Relaxed structures from a DFT study of interstitial S at the 1/2⟨110⟩ edge dislocation in Pd (Fm-3m)

They can include metastable forms and reference structures, such as a clean host or a free molecule. Learned potentials proposed many of the starting structures, and made any amorphous part.

The defect in the dipole's cell (Pd744S), relaxed in PBEsol with the first 498 atoms held:
745
Lattice="42.7653 0 0 0.0709 26.8455 2.3746 0 0 9.4982" pbc="T T T"
Pd 19.952 1.072 0.744
Pd 17.099 1.223 0.717
Pd 42.672 1.163 0.729
Pd 2.759 1.301 0.702
Pd 5.615 1.403 0.681
Pd 8.49 1.445 0.675
Pd 11.375 1.429 0.677
Pd 14.242 1.353 0.69
Pd 28.56 7.422 0.691
Pd 31.296 7.415 0.692
Pd 34.032 7.45 0.688
Pd 25.825 7.469 0.686
Pd 36.768 7.527 0.678
Pd 23.094 7.56 0.677
Pd 17.703 7.836 0.699
Pd 2.09 7.926 0.721
Pd 22.799 0.926 0.769
Pd 15.075 7.994 0.783
Pd 4.701 8.055 0.832
Pd 12.482 8.064 0.921
Pd 9.889 8.043 1.013
Pd 7.291 8.064 0.969
Pd 1.243 3.424 1.444
Pd 15.761 3.484 1.424
Pd 4.111 3.552 1.403
Pd 7.01 3.616 1.367
Pd 9.948 3.619 1.358
Pd 12.875 3.589 1.381
Pd 27.099 2.981 1.532
Pd 24.288 3.066 1.517
Pd 38.33 3.146 1.502
Pd 21.464 3.19 1.493
Pd 18.623 3.336 1.463
Pd 41.16 3.28 1.475
Pd 27.237 9.691 1.487
Pd 24.538 9.759 1.493
Pd 38.043 9.832 1.492
Pd 21.853 9.876 1.502
Pd 19.187 10.027 1.525
Pd 40.721 9.968 1.505
Pd 0.616 10.122 1.538
Pd 16.535 10.191 1.566
Pd 3.267 10.27 1.586
Pd 5.924 10.349 1.65
Pd 13.882 10.313 1.624
Pd 22.004 16.691 1.582
Pd 0.483 16.94 1.633
Pd 19.348 16.853 1.617
Pd 16.674 16.993 1.633
Pd 3.171 17.056 1.639
Pd 5.872 17.128 1.643
Pd 11.281 17.143 1.644
Pd 13.982 17.092 1.639
Pd 8.577 17.154 1.645
Pd 11.226 10.348 1.686
Pd 8.577 10.352 1.699
Pd 8.475 5.786 1.98
Pd 11.438 5.781 2
Pd 14.426 5.729 2.107
Pd 5.493 5.775 2.059
Pd 39.642 5.413 2.242
Pd 20.17 5.457 2.229
Pd 42.453 5.544 2.21
Pd 17.334 5.599 2.187
Pd 2.546 5.68 2.16
Pd 25.754 5.236 2.28
Pd 28.529 5.183 2.29
Pd 31.3 5.176 2.292
Pd 34.073 5.216 2.284
Pd 22.97 5.331 2.259
Pd 36.852 5.298 2.267
Pd 23.247 12.076 2.317
Pd 20.579 12.222 2.337
Pd 41.996 12.32 2.348
Pd 4.317 26.004 2.342
Pd 12.827 26.043 2.337
Pd 7.152 26.075 2.332
Pd 9.99 26.089 2.332
Pd 17.918 12.384 2.362
Pd 1.894 12.47 2.375
Pd 15.253 12.525 2.39
Pd 4.564 12.58 2.404
Pd 7.238 12.622 2.434
Pd 9.909 12.623 2.443
Pd 12.581 12.602 2.422
Pd 20.831 19.043 2.447
Pd 4.473 19.346 2.444
Pd 15.414 19.299 2.449
Pd 7.209 19.397 2.438
Pd 9.945 19.406 2.438
Pd 12.681 19.374 2.441
Pd 21.361 25.654 2.402
Pd 18.509 25.806 2.376
Pd 1.48 25.888 2.362
Pd 15.665 25.943 2.352
Pd 18.136 19.185 2.457
Pd 1.74 19.254 2.455
Pd 9.933 1.444 3.05
Pd 21.734 7.62 3.048
Pd 38.132 7.58 3.047
Pd 40.849 7.706 3.042
Pd 21.376 0.997 3.132
Pd 18.526 1.148 3.105
Pd 41.248 1.09 3.115
Pd 1.333 1.235 3.09
Pd 15.671 1.293 3.078
Pd 4.186 1.359 3.065
Pd 7.05 1.432 3.051
Pd 12.811 1.399 3.056
Pd 27.192 7.44 3.064
Pd 29.928 7.414 3.066
Pd 32.664 7.428 3.065
Pd 24.458 7.51 3.056
Pd 35.4 7.484 3.058
Pd 0.767 7.849 3.065
Pd 19.036 7.759 3.056
Pd 16.382 7.917 3.107
Pd 3.401 8 3.143
Pd 21.947 14.417 3.14
Pd 24.219 0.863 3.154
Pd 13.777 8.047 3.224
Pd 19.286 14.579 3.166
Pd 0.533 14.671 3.181
Pd 16.62 14.729 3.186
Pd 3.207 14.797 3.197
Pd 13.942 14.833 3.203
Pd 5.89 14.87 3.212
Pd 8.575 14.893 3.223
Pd 11.259 14.882 3.219
Pd 3.027 21.535 3.233
Pd 16.91 21.475 3.249
Pd 5.805 21.612 3.218
Pd 8.577 21.646 3.212
Pd 11.348 21.633 3.215
Pd 14.124 21.575 3.226
Pd 5.997 8.076 3.279
Pd 19.713 21.346 3.279
Pd 8.589 8.047 3.383
Pd 11.187 8.053 3.356
Pd 8.476 3.621 3.733
Pd 11.417 3.611 3.74
Pd 17.194 3.412 3.819
Pd 42.581 3.352 3.835
Pd 2.674 3.493 3.799
Pd 14.322 3.546 3.776
Pd 5.555 3.595 3.758
Pd 25.695 3.018 3.901
Pd 22.878 3.124 3.88
Pd 39.743 3.211 3.863
Pd 20.046 3.261 3.853
Pd 25.887 9.719 3.865
Pd 28.589 9.673 3.86
Pd 23.193 9.812 3.871
Pd 36.698 9.776 3.864
Pd 20.518 9.949 3.886
Pd 39.384 9.897 3.871
Pd 42.053 10.044 3.894
Pd 17.86 10.109 3.918
Pd 1.941 10.2 3.935
Pd 4.595 10.321 3.991
Pd 12.553 10.34 4.032
Pd 15.209 10.262 3.968
Pd 20.678 16.774 3.976
Pd 18.014 16.927 4.001
Pd 1.825 17.003 4.012
Pd 15.33 17.049 4.011
Pd 4.52 17.098 4.015
Pd 7.224 17.146 4.019
Pd 12.632 17.124 4.016
Pd 9.929 17.153 4.02
Pd 21.264 23.466 4.046
Pd 18.42 23.614 4.015
Pd 1.553 23.69 3.998
Pd 15.594 23.741 3.99
Pd 4.367 23.796 3.978
Pd 12.782 23.831 3.973
Pd 7.174 23.86 3.968
Pd 9.977 23.872 3.967
Pd 9.901 10.349 4.076
Pd 7.252 10.355 4.055
Pd 6.989 5.788 4.382
Pd 9.954 5.783 4.352
Pd 12.933 5.767 4.423
Pd 4.006 5.738 4.491
Pd 15.892 5.67 4.529
Pd 24.363 5.279 4.645
Pd 21.572 5.391 4.62
Pd 38.245 5.352 4.63
Pd 18.758 5.527 4.585
Pd 41.043 5.477 4.601
Pd 1.108 5.613 4.563
Pd 27.142 5.204 4.661
Pd 29.914 5.174 4.666
Pd 32.686 5.19 4.664
Pd 35.461 5.252 4.652
Pd 24.585 12.019 4.683
Pd 21.912 12.145 4.7
Pd 40.665 12.242 4.71
Pd 19.249 12.303 4.723
Pd 0.562 12.397 4.736
Pd 42.824 25.82 4.747
Pd 17.086 25.878 4.738
Pd 2.899 25.951 4.726
Pd 5.735 26.046 4.71
Pd 14.246 25.999 4.718
Pd 8.571 26.089 4.706
Pd 11.409 26.073 4.708
Pd 3.228 12.533 4.763
Pd 16.587 12.46 4.75
Pd 5.901 12.609 4.794
Pd 8.574 12.625 4.817
Pd 11.244 12.617 4.81
Pd 13.917 12.572 4.78
Pd 19.489 19.117 4.83
Pd 16.778 19.246 4.829
Pd 3.105 19.305 4.824
Pd 14.048 19.342 4.819
Pd 5.841 19.377 4.815
Pd 8.577 19.406 4.812
Pd 11.313 19.395 4.813
Pd 22.787 25.58 4.791
Pd 19.934 25.73 4.764
Pd 5.615 1.403 5.43
Pd 8.49 1.445 5.424
Pd 11.375 1.429 5.426
Pd 14.242 1.353 5.44
Pd 28.56 7.422 5.44
Pd 31.296 7.415 5.441
Pd 34.032 7.45 5.437
Pd 25.825 7.469 5.435
Pd 36.768 7.527 5.427
Pd 23.094 7.56 5.426
Pd 39.493 7.641 5.417
Pd 20.381 7.686 5.423
Pd 17.703 7.836 5.448
Pd 42.196 7.776 5.423
Pd 22.799 0.926 5.518
Pd 19.952 1.072 5.493
Pd 17.099 1.223 5.466
Pd 42.672 1.163 5.478
Pd 2.759 1.301 5.452
Pd 2.09 7.926 5.47
Pd 15.075 7.994 5.532
Pd 23.279 14.343 5.501
Pd 20.617 14.498 5.528
Pd 4.701 8.055 5.581
Pd 1.869 14.739 5.564
Pd 17.954 14.658 5.551
Pd 4.548 14.841 5.579
Pd 15.282 14.788 5.569
Pd 7.233 14.886 5.593
Pd 9.917 14.891 5.597
Pd 12.601 14.864 5.586
Pd 18.308 21.413 5.638
Pd 1.634 21.482 5.619
Pd 15.515 21.529 5.611
Pd 4.417 21.579 5.599
Pd 7.191 21.635 5.588
Pd 9.963 21.645 5.587
Pd 12.735 21.609 5.594
Pd 7.291 8.064 5.718
Pd 12.482 8.064 5.67
Pd 21.126 21.276 5.673
Pd 9.889 8.043 5.763
Pd 7.01 3.616 6.116
Pd 9.948 3.619 6.107
Pd 12.875 3.589 6.13
Pd 21.464 3.19 6.242
Pd 18.623 3.336 6.212
Pd 41.16 3.28 6.225
Pd 1.243 3.424 6.193
Pd 15.761 3.484 6.173
Pd 4.111 3.552 6.153
Pd 27.237 9.691 6.236
Pd 24.538 9.759 6.242
Pd 38.043 9.832 6.241
Pd 27.099 2.981 6.281
Pd 24.288 3.066 6.266
Pd 38.33 3.146 6.251
Pd 21.853 9.876 6.251
Pd 19.187 10.027 6.274
Pd 40.721 9.968 6.254
Pd 0.616 10.122 6.287
Pd 16.535 10.191 6.316
Pd 3.267 10.27 6.336
Pd 22.004 16.691 6.331
Pd 5.771 23.834 6.346
Pd 8.575 23.873 6.341
Pd 11.379 23.858 6.343
Pd 5.924 10.349 6.399
Pd 11.226 10.348 6.435
Pd 13.882 10.313 6.373
Pd 8.577 10.352 6.448
Pd 0.483 16.94 6.382
Pd 19.348 16.853 6.366
Pd 16.674 16.993 6.382
Pd 3.171 17.056 6.388
Pd 5.872 17.128 6.392
Pd 11.281 17.143 6.393
Pd 13.982 17.092 6.388
Pd 8.577 17.154 6.395
Pd 19.839 23.541 6.404
Pd 2.961 23.748 6.362
Pd 17.005 23.681 6.376
Pd 14.187 23.792 6.355
Pd 8.475 5.786 6.729
Pd 11.438 5.781 6.749
Pd 5.493 5.775 6.808
Pd 17.334 5.599 6.937
Pd 2.546 5.68 6.909
Pd 14.426 5.729 6.856
Pd 25.754 5.236 7.029
Pd 28.529 5.183 7.039
Pd 31.3 5.176 7.041
Pd 34.073 5.216 7.034
Pd 22.97 5.331 7.008
Pd 36.852 5.298 7.016
Pd 39.642 5.413 6.991
Pd 20.17 5.457 6.978
Pd 42.453 5.544 6.959
Pd 23.247 12.076 7.066
Pd 20.579 12.222 7.086
Pd 41.996 12.32 7.097
Pd 17.918 12.384 7.111
Pd 1.894 12.47 7.124
Pd 15.253 12.525 7.139
Pd 18.509 25.806 7.125
Pd 1.48 25.888 7.111
Pd 15.665 25.943 7.102
Pd 4.317 26.004 7.091
Pd 12.827 26.043 7.086
Pd 7.152 26.075 7.082
Pd 9.99 26.089 7.081
Pd 4.564 12.58 7.153
Pd 7.238 12.622 7.183
Pd 9.909 12.623 7.192
Pd 12.581 12.602 7.171
Pd 20.831 19.043 7.196
Pd 18.136 19.185 7.206
Pd 1.74 19.254 7.204
Pd 4.473 19.346 7.193
Pd 15.414 19.299 7.198
Pd 7.209 19.397 7.187
Pd 9.945 19.406 7.187
Pd 12.681 19.374 7.19
Pd 21.361 25.654 7.152
Pd 1.333 1.235 7.839
Pd 15.671 1.293 7.827
Pd 4.186 1.359 7.814
Pd 7.05 1.432 7.799
Pd 9.933 1.444 7.799
Pd 12.811 1.399 7.805
Pd 27.192 7.44 7.813
Pd 29.928 7.414 7.815
Pd 32.664 7.428 7.814
Pd 24.458 7.51 7.805
Pd 35.4 7.484 7.807
Pd 21.734 7.62 7.797
Pd 38.132 7.58 7.796
Pd 40.849 7.706 7.791
Pd 0.767 7.849 7.814
Pd 19.036 7.759 7.804
Pd 24.219 0.863 7.903
Pd 21.376 0.997 7.88
Pd 18.526 1.148 7.854
Pd 41.248 1.09 7.864
Pd 16.382 7.917 7.856
Pd 3.401 8 7.892
Pd 21.947 14.417 7.889
Pd 19.286 14.579 7.915
Pd 0.533 14.671 7.93
Pd 16.62 14.729 7.935
Pd 3.207 14.797 7.946
Pd 13.777 8.047 7.973
Pd 5.997 8.076 8.028
Pd 13.942 14.833 7.953
Pd 5.89 14.87 7.961
Pd 8.575 14.893 7.972
Pd 11.259 14.883 7.968
Pd 19.713 21.346 8.029
Pd 3.027 21.535 7.982
Pd 16.91 21.475 7.998
Pd 5.805 21.612 7.967
Pd 8.577 21.646 7.961
Pd 11.348 21.633 7.964
Pd 14.124 21.575 7.975
Pd 8.589 8.047 8.132
Pd 11.187 8.053 8.105
Pd 2.674 3.493 8.548
Pd 14.322 3.546 8.525
Pd 5.555 3.595 8.507
Pd 8.476 3.621 8.482
Pd 11.417 3.611 8.489
Pd 22.878 3.124 8.629
Pd 39.743 3.211 8.612
Pd 20.046 3.261 8.602
Pd 17.194 3.412 8.568
Pd 42.581 3.352 8.584
Pd 25.887 9.719 8.614
Pd 28.589 9.673 8.609
Pd 23.193 9.812 8.62
Pd 36.698 9.776 8.613
Pd 20.518 9.949 8.635
Pd 39.384 9.897 8.62
Pd 42.053 10.044 8.642
Pd 25.695 3.018 8.65
Pd 17.86 10.109 8.667
Pd 1.941 10.2 8.684
Pd 4.595 10.321 8.74
Pd 15.209 10.262 8.717
Pd 20.678 16.774 8.725
Pd 18.014 16.927 8.75
Pd 1.553 23.69 8.748
Pd 15.594 23.741 8.739
Pd 4.367 23.796 8.727
Pd 12.782 23.831 8.722
Pd 7.174 23.86 8.717
Pd 9.977 23.872 8.716
Pd 9.901 10.349 8.825
Pd 12.553 10.34 8.781
Pd 7.252 10.355 8.804
Pd 1.825 17.003 8.761
Pd 15.33 17.049 8.76
Pd 4.52 17.098 8.764
Pd 7.224 17.146 8.768
Pd 12.632 17.124 8.765
Pd 9.929 17.153 8.769
Pd 21.264 23.466 8.795
Pd 18.42 23.614 8.764
Pd 6.989 5.788 9.131
Pd 9.954 5.783 9.101
Pd 4.006 5.738 9.24
Pd 12.933 5.767 9.172
Pd 18.758 5.527 9.334
Pd 1.108 5.613 9.312
Pd 15.892 5.67 9.278
Pd 27.142 5.204 9.41
Pd 29.914 5.174 9.415
Pd 32.686 5.19 9.413
Pd 24.363 5.279 9.394
Pd 35.461 5.252 9.401
Pd 21.572 5.391 9.368
Pd 38.245 5.352 9.379
Pd 41.043 5.477 9.35
Pd 24.585 12.02 9.431
Pd 21.912 12.145 9.449
Pd 40.665 12.242 9.459
Pd 19.249 12.303 9.472
Pd 0.562 12.397 9.485
Pd 3.228 12.533 9.512
Pd 16.587 12.46 9.499
Pd 5.901 12.609 9.543
Pd 13.917 12.572 9.529
Pd 22.787 25.58 9.54
Pd 19.934 25.73 9.513
Pd 42.824 25.82 9.496
Pd 17.086 25.878 9.487
Pd 2.899 25.951 9.474
Pd 5.735 26.046 9.459
Pd 14.246 25.999 9.467
Pd 8.571 26.089 9.455
Pd 11.409 26.073 9.457
Pd 8.574 12.625 9.566
Pd 11.244 12.617 9.559
Pd 19.489 19.117 9.579
Pd 16.778 19.246 9.578
Pd 3.105 19.305 9.573
Pd 14.048 19.342 9.568
Pd 5.841 19.377 9.564
Pd 8.577 19.406 9.561
Pd 11.313 19.395 9.562
Pd 39.493 7.641 10.166
Pd 20.381 7.686 10.172
Pd 42.196 7.776 10.172
Pd 23.279 14.343 10.25
Pd 20.617 14.498 10.277
Pd 1.869 14.739 10.313
Pd 17.954 14.658 10.3
Pd 4.548 14.841 10.328
Pd 15.282 14.788 10.318
Pd 7.233 14.886 10.342
Pd 9.917 14.891 10.346
Pd 12.601 14.864 10.335
Pd 4.417 21.579 10.348
Pd 7.191 21.635 10.337
Pd 9.963 21.645 10.336
Pd 12.735 21.609 10.343
Pd 21.126 21.276 10.422
Pd 18.308 21.413 10.386
Pd 1.634 21.482 10.368
Pd 15.515 21.529 10.36
Pd 2.961 23.748 11.111
Pd 17.005 23.681 11.125
Pd 5.771 23.834 11.095
Pd 14.187 23.792 11.104
Pd 8.575 23.873 11.09
Pd 11.379 23.858 11.092
Pd 19.839 23.541 11.153
Pd 39.825 1.024 0.75
Pd 28.478 0.743 0.783
Pd 31.312 0.717 0.776
Pd 25.631 0.822 0.793
Pd 34.136 0.775 0.763
Pd 36.972 0.885 0.753
Pd 29.907 2.943 1.531
Pd 32.705 2.959 1.527
Pd 35.508 3.035 1.512
Pd 29.941 9.659 1.487
Pd 32.647 9.67 1.49
Pd 35.351 9.727 1.49
Pd 29.967 16.433 1.457
Pd 32.618 16.437 1.48
Pd 24.657 16.543 1.545
Pd 27.311 16.452 1.493
Pd 35.279 16.497 1.529
Pd 37.929 16.644 1.566
Pd 40.583 16.794 1.605
Pd 28.68 18.713 2.212
Pd 31.273 18.757 2.165
Pd 28.608 11.923 2.29
Pd 31.294 11.912 2.292
Pd 33.982 11.943 2.302
Pd 25.923 11.973 2.3
Pd 36.664 12.035 2.307
Pd 39.335 12.166 2.321
Pd 33.876 18.727 2.253
Pd 26.097 18.756 2.322
Pd 36.48 18.845 2.365
Pd 23.487 18.883 2.409
Pd 39.123 18.991 2.426
Pd 29.936 25.362 2.415
Pd 32.821 25.371 2.389
Pd 24.199 25.526 2.437
Pd 35.682 25.469 2.382
Pd 38.559 25.617 2.398
Pd 41.407 25.755 2.385
Pd 41.802 19.128 2.451
Pd 27.041 25.437 2.457
Pd 32.722 0.735 3.148
Pd 35.555 0.832 3.133
Pd 38.396 0.953 3.125
Pd 27.283 14.198 3.09
Pd 29.957 14.169 3.076
Pd 32.633 14.173 3.093
Pd 35.31 14.24 3.11
Pd 24.612 14.281 3.115
Pd 37.978 14.366 3.125
Pd 29.898 0.718 3.153
Pd 27.062 0.773 3.16
Pd 40.637 14.517 3.154
Pd 34.496 21.05 3.319
Pd 22.522 21.2 3.315
Pd 37.428 21.165 3.28
Pd 40.236 21.297 3.269
Pd 0.251 21.424 3.253
Pd 25.37 21.081 3.372
Pd 28.279 21.017 3.464
Pd 31.366 21.023 3.531
Pd 28.64 16.436 3.847
Pd 31.291 16.431 3.829
Pd 31.306 2.943 3.904
Pd 28.506 2.957 3.905
Pd 34.104 2.992 3.895
Pd 36.916 3.089 3.88
Pd 31.293 9.658 3.862
Pd 34 9.691 3.864
Pd 25.985 16.489 3.896
Pd 33.952 16.455 3.878
Pd 23.333 16.613 3.941
Pd 36.61 16.562 3.92
Pd 39.258 16.716 3.96
Pd 41.916 16.866 3.995
Pd 32.888 23.197 4.03
Pd 35.793 23.288 4.028
Pd 38.665 23.427 4.037
Pd 41.501 23.564 4.022
Pd 26.957 23.237 4.126
Pd 29.879 23.178 4.091
Pd 24.099 23.331 4.09
Pd 29.988 18.734 4.532
Pd 32.573 18.712 4.537
Pd 27.402 18.724 4.64
Pd 27.263 11.942 4.668
Pd 29.95 11.911 4.663
Pd 32.637 11.915 4.671
Pd 35.325 11.975 4.677
Pd 38.005 12.089 4.685
Pd 24.803 18.814 4.745
Pd 35.179 18.776 4.667
Pd 37.802 18.914 4.77
Pd 22.167 18.96 4.808
Pd 40.462 19.058 4.814
Pd 0.389 19.192 4.828
Pd 31.388 25.344 4.779
Pd 28.503 25.384 4.808
Pd 34.259 25.425 4.767
Pd 25.631 25.469 4.821
Pd 37.118 25.541 4.764
Pd 39.979 25.682 4.764
Pd 28.479 0.75 5.53
Pd 31.31 0.716 5.524
Pd 25.639 0.818 5.533
Pd 34.133 0.771 5.512
Pd 36.98 0.897 5.506
Pd 39.825 1.024 5.495
Pd 25.946 14.233 5.478
Pd 28.616 14.177 5.454
Pd 31.289 14.163 5.451
Pd 33.975 14.185 5.47
Pd 36.655 14.275 5.485
Pd 39.31 14.439 5.514
Pd 41.969 14.594 5.543
Pd 36.045 21.097 5.624
Pd 38.849 21.228 5.646
Pd 41.63 21.36 5.635
Pd 23.936 21.135 5.712
Pd 33.08 21.064 5.693
Pd 26.796 21.04 5.775
Pd 29.705 21.024 5.787
Pd 29.94 9.658 6.235
Pd 32.647 9.666 6.238
Pd 35.351 9.723 6.238
Pd 29.967 16.442 6.204
Pd 32.616 16.402 6.217
Pd 27.314 16.459 6.245
Pd 29.908 2.946 6.28
Pd 32.704 2.959 6.275
Pd 35.506 3.034 6.262
Pd 24.658 16.545 6.294
Pd 35.299 16.461 6.264
Pd 37.939 16.636 6.313
Pd 40.586 16.792 6.355
Pd 31.365 23.136 6.425
Pd 34.389 23.27 6.425
Pd 22.677 23.398 6.442
Pd 37.244 23.361 6.414
Pd 40.089 23.497 6.403
Pd 0.147 23.63 6.384
Pd 28.404 23.209 6.5
Pd 25.522 23.279 6.481
Pd 31.272 18.736 6.896
Pd 28.606 11.922 7.039
Pd 31.293 11.905 7.04
Pd 33.983 11.934 7.049
Pd 33.944 18.61 6.968
Pd 28.692 18.736 6.964
Pd 25.923 11.975 7.05
Pd 36.666 12.025 7.056
Pd 39.335 12.167 7.072
Pd 26.103 18.762 7.071
Pd 36.519 18.84 7.108
Pd 35.707 25.496 7.15
Pd 38.557 25.616 7.14
Pd 41.405 25.753 7.13
Pd 23.489 18.883 7.157
Pd 39.139 18.991 7.175
Pd 41.806 19.128 7.2
Pd 32.812 25.35 7.151
Pd 27.062 25.428 7.191
Pd 29.943 25.361 7.17
Pd 24.205 25.524 7.181
Pd 27.282 14.2 7.839
Pd 29.954 14.165 7.821
Pd 32.632 14.157 7.834
S 32.768 20.321 7.807
Pd 29.9 0.728 7.903
Pd 32.723 0.734 7.89
Pd 27.044 0.796 7.92
Pd 35.548 0.823 7.879
Pd 38.404 0.961 7.88
Pd 35.315 14.219 7.855
Pd 24.611 14.282 7.864
Pd 37.977 14.366 7.876
Pd 40.636 14.519 7.905
Pd 37.478 21.173 8.033
Pd 40.253 21.299 8.02
Pd 0.257 21.424 8.002
Pd 25.346 21.08 8.121
Pd 34.791 21.08 8.073
Pd 22.517 21.199 8.064
Pd 28.173 21.03 8.192
Pd 30.833 21.115 8.257
Pd 34.104 2.99 8.643
Pd 36.913 3.086 8.63
Pd 31.294 9.657 8.612
Pd 34 9.689 8.614
Pd 28.638 16.438 8.592
Pd 31.288 16.406 8.576
Pd 33.958 16.407 8.627
Pd 25.982 16.49 8.643
Pd 31.308 2.944 8.654
Pd 28.508 2.961 8.656
Pd 23.331 16.613 8.689
Pd 36.609 16.561 8.666
Pd 39.256 16.721 8.711
Pd 41.915 16.867 8.745
Pd 32.842 23.109 8.788
Pd 24.091 23.332 8.837
Pd 35.857 23.342 8.823
Pd 38.686 23.439 8.789
Pd 41.507 23.566 8.77
Pd 26.921 23.257 8.877
Pd 29.747 23.296 8.93
Pd 29.964 18.713 9.323
Pd 27.266 11.943 9.418
Pd 29.952 11.912 9.413
Pd 32.638 11.916 9.42
Pd 35.324 11.977 9.429
Pd 38 12.097 9.438
Pd 27.386 18.725 9.391
Pd 32.587 18.656 9.357
Pd 24.796 18.813 9.496
Pd 35.201 18.752 9.46
Pd 37.804 18.926 9.527
Pd 31.388 25.343 9.53
Pd 34.243 25.395 9.506
Pd 37.147 25.568 9.528
Pd 39.988 25.689 9.515
Pd 22.166 18.96 9.557
Pd 40.461 19.063 9.569
Pd 0.388 19.192 9.578
Pd 28.443 25.447 9.583
Pd 25.615 25.48 9.569
Pd 25.947 14.232 10.226
Pd 28.622 14.179 10.203
Pd 31.296 14.166 10.205
Pd 33.971 14.191 10.228
Pd 36.642 14.298 10.24
Pd 39.305 14.444 10.264
Pd 41.967 14.595 10.292
Pd 38.84 21.239 10.407
Pd 41.629 21.363 10.387
Pd 23.944 21.136 10.468
Pd 36.002 21.109 10.461
Pd 26.828 21.046 10.555
Pd 32.834 21.013 10.612
Pd 29.765 21.018 10.707
Pd 34.33 23.207 11.146
Pd 0.149 23.631 11.135
Pd 31.352 23.167 11.209
Pd 25.513 23.283 11.236
Pd 22.675 23.398 11.193
Pd 37.25 23.367 11.173
Pd 40.094 23.502 11.157
Pd 28.369 23.221 11.269
